Calculated properties

## La4CON2 (#139)
DFT-PBEsol results
G: 53 GPa
tensile modulus: 134 GPa

## Si3C4 (Pbam)
r2SCAN+rVV10 results
G: 171 GPa
tensile modulus: 412 GPa

## IrPTe (P213)
DFT (r2SCAN) results
G: 113 GPa
tensile modulus: 278 GPa

## NbZrAs (#62)
DFT (r2SCAN) results
G: 93 GPa
tensile modulus: 234 GPa

## Al2NaKSb8 (#11)
r2SCAN+rVV10 results
G: 17 GPa
tensile modulus: 42 GPa

## In5Ni3Zn2Li5O15 (#5)
DFT (r2SCAN) results
G: 75 GPa
tensile modulus: 191 GPa

## Cu3Ti2Nb2O12 (Pn-3)
r2SCAN+U results
G: 113 GPa
tensile modulus: 292 GPa

## Fe2Pr2O3S2 (#139)
DFT (r2SCAN) results
G: 49 GPa
tensile modulus: 126 GPa

## MgGa3GeN5 (C2221)
DFT (r2SCAN) results
G: 103 GPa
tensile modulus: 261 GPa

## GaS (#160)
DFT (r2SCAN) results
G: 17 GPa
tensile modulus: 42 GPa

## LiSb2Se4 (Fd-3m)
r2SCAN+rVV10 results
G: 7 GPa
tensile modulus: 21 GPa

## RuSbAs (#14)
r2SCAN+rVV10 results
G: 102 GPa
tensile modulus: 248 GPa

## V2B3N2F7 (#149)
r2SCAN+U+rVV10 results
G: 24 GPa
tensile modulus: 60 GPa

## AlInMgS4 (#160)
DFT (r2SCAN) results
G: 17 GPa
tensile modulus: 42 GPa

## Mo7WO24 (#1)
r2SCAN+U results
G: 36 GPa
tensile modulus: 80 GPa

## Re3B (#167)
DFT (r2SCAN) results
G: 162 GPa
tensile modulus: 422 GPa